DFT results

At the PBEsol+DMFT level, the Mn-Ga compound Mn2Ga3 (space group P4/m, No. 83) shows a largest paramagnetic-state d-shell local moment at long times of 2.781 μB and a maximum instantaneous local moment of a d shell of 3.127 μB. According to HSE06 hybrid DFT, the (110) facet of Mg-La-Y compound MgLa2Y (space group P4mm, No. 99) (film 7.8 angstroms in thickness) (remark: doubtful: it includes the strain energy of another functional's geometry) has a surface energy σ of 0.81 J/m2. According to TM, the (010) facet of calcium oxide (CaO2) (space group Pna21, No. 33) (film 7.2 angstroms in thickness) has an IP of 4.17 eV. According to PBEsol+D3(BJ), the (110) facet of indium sulfide (In5S7) (space group C2/m, No. 12) (film 10.8 angstroms in thickness) has a density of states within about 0.2 eV of the Fermi energy of 0.252 states/eV per atom. According to r2SCAN meta-GGA, the point defect Fe_W in Ta-W-Ru compound Ta3W2Ru (space group P4/mmm, No. 123) (sublattice concentration 1/8) has a density of states within about 0.4 eV of the Fermi energy of 0.534 states/eV per atom, a spin polarisation in the vicinity of the Fermi level of 7.19 %, a total spin moment per cell of 1.417 μB and a largest local magnetic moment (spin contribution) of 1.982 μB. According to SevenNet-l3i5 (machine-learned potential), the point defect Fe_Ni (next to 1 Co, 1 Ge, 7 Ni and 4 Si) in CoGe2Ni7Si2 (space group Pm, No. 6) (sublattice concentration 1/14) has a substitution energy of 0.48 eV. According to r2SCAN meta-GGA, the Pt-Au-Ag compound PtAuAg2 (space group R-3m, No. 166) has an average volume per atom of 16.7 Å³/atom. At the r2SCAN meta-GGA level, a neutral O interstitial in Ag2Sn3GeTe6 (space group P-1) (36-atom cell) shows a largest displacement magnitude among host-lattice atoms of 0.682 Å.